{"compound": "Co₃Sn₂Pd₂Ni", "space_group": "P-4m2", "method": "DFT-PBEsol", "density of states within about 0.2 eV of the Fermi energy [states/eV per atom]": 1.206, "spin polarisation near the Fermi level [%]": -62.48, "largest local spin magnetic moment μ_spin [Bohr magnetons]": 1.135}
{"compound": "ZrVCu₂Sn₄", "space_group": "P4mm", "method": "DFT-r2SCAN", "lowest optical phonon frequency at Γ (imaginary shown as negative) [1/cm]": 50.38}
{"compound": "Ti2HfS4Se2", "space_group": "Cm", "method": "HSE12", "calculated energy gap [eV]": 1.0}
{"compound": "TaMo₂N₃", "space_group": "R32", "method": "DFT-r2SCAN", "density of states within about 0.2 eV of the Fermi energy [states/eV per atom]": 0.507, "G_Hill [GPa]": 197.5, "Young's modulus E in the Hill approximation [GPa]": 501.5, "stiffness matrix element C11 [GPa]": 627.6, "stiffness matrix element C12 [GPa]": 184.5, "stiffness matrix element C13 [GPa]": 226.0}
{"compound": "Mn₂V₂O₇", "space_group": "C2/c", "method": "DFT-HSE06", "net magnetic moment μ [μ_B/atom]": 0.9}
{"compound": "Cu₂ZnIn₂Se₅", "space_group": "Cm", "method": "MACE-MPA-0+D3(BJ) (machine-learned potential)", "remark": "without LO-TO splitting", "highest phonon wavenumber at q = 0 (without LO–TO splitting) [1/cm]": 231}
{"compound": "GeTe2", "space_group": "P41212", "method": "mBJ", "conduction-band effective mass [m_e]": 0.71}
{"compound": "PbZn₄S₃Se₂", "space_group": "C2/m", "method": "PET-OMAD-S (machine-learned potential)", "remark": "without LO-TO splitting", "highest phonon wavenumber at q = 0 (without LO–TO splitting) [1/cm]": 286}